Simulation summary

An arsenic–gallium divacancy (v_{As}–v_{Ga}) in zinc-blende GaAs (charge -1, spin 1/2, about Cs symmetry, nucleus: As with 4 Ga at 2.45 to 2.46 Å, 6.22 Å from the atom with the most spin) was studied in r2SCAN on HSE06 geometries (remark: this charge is never the stable one), where its eQV_zz/h at the ⁷⁵As nucleus equals -3.50 MHz and its spin density integrated over the atom's Voronoi cell equals 0.016 electrons.

An In atom (bonded to 6 O; to 5 O without the defect; 2.79 Å from the defect) at interstitial H (charge +1; as a hydroxyl; nearest metals In at 2.5 Å, Zn at 2.6 Å, In at 2.8 Å, In at 2.8 Å and Zn at 2.8 Å) in a-InGaZnO (In:Ga:Zn = 3:1:1) was studied in LAK on r2SCAN geometries (remark: such values missed their lab check, which had only other elements; a learned potential made the glass; includes a lasting rearrangement of the glass; the sign means little, as η is near 1), where its ¹¹⁵In nuclear quadrupole coupling constant (C_Q) equals -106 MHz.

A Zn atom (bonded to 3 O; to 4 O without the defect; 2.43 Å from the defect) at an O vacancy (charge 0; the missing O was bonded to 1 In and 3 Zn; nearest metals In at 1.6 Å, Zn at 1.8 Å, Zn at 2.3 Å, Zn at 2.4 Å and Ga at 3.6 Å) in amorphous In-Ga-Zn oxide (In:Ga:Zn = 1:1:2) was studied in LAK on r2SCAN geometries (remark: such values missed their lab check; a learned potential made the glass), where its ⁶⁷Zn quadrupole coupling constant (C_Q) equals 47.2 MHz.

the dissociation of SnF₂I into SnFI and F in the gas phase was studied in ωB97M-V//ωB97X-D3(BJ) (remark: not checked against measurements), where its bond dissociation energy D_0 equals 2.97 eV.

Within r2SCAN-D4//ωB97X-D3(BJ), gaseous IrBr4 (name: iridium tetrabromide) (remark: a ground state's spin is unsure) is found to have a quartet–doublet electronic energy gap (EQ − ED) of -0.08 eV.

An O atom (neighbours Ga at 1.82 Å (which has 4 O), In at 2.13 Å (5 O), In at 2.22 Å (5 O)) in amorphous InGaZnO4 of low density (4.75 g/cm³) (defect-free, quenched sample 2, 1 eV broadening, energy scale calibrated to ZnO's measured peak) was studied in r2SCAN with a full core hole (remark: such values missed their lab check; a learned potential made the glass), where its O K-edge onset energy (σ = 0.25 Mb) equals 531.41 eV, its centre of gravity of the oxygen K-edge X-ray absorption spectrum over 528–548 eV equals 538.23 eV, its O K-edge XANES peak energy (peak 1 of 3) equals 533.1 eV, its O K-edge photoabsorption peak location (no. 2 of 3) equals 537.6 eV and its O K-edge absorption peak energy (3rd of 3 peaks) equals 543.4 eV.

A Zn atom (bonded to 5 O; to 4 O without the defect; 2.67 Å from the defect) at interstitial H (charge -1; as a hydroxyl; nearest metals Ga at 2.4 Å, Zn at 2.7 Å, Ga at 2.9 Å, In at 3.1 Å and In at 3.2 Å) in a-InGaZnO (In:Ga:Zn = 1:3:2) was studied in r²SCAN (remark: such values missed their lab check; a learned potential made the glass; metals trap two of the electrons, and in HSE06 such forms are almost never as stable as charge +1; includes a lasting rearrangement of the glass), where its ⁶⁷Zn quadrupole coupling constant (C_Q) equals 19.4 MHz and its electric-field-gradient (EFG) asymmetry η equals 0.88.

Within GGA-PBEsol, Ir ad-cluster of 6 atoms on Ir(111) (most stable configuration found, no reaction with the surface) (remark: the same calculation in r2SCAN+rVV10 missed its lab check; a larger cell may hold a lower, longer shape) is found to have an energy cost of dividing into two surface-bound clusters with 4 and 2 atoms of 2.60 eV.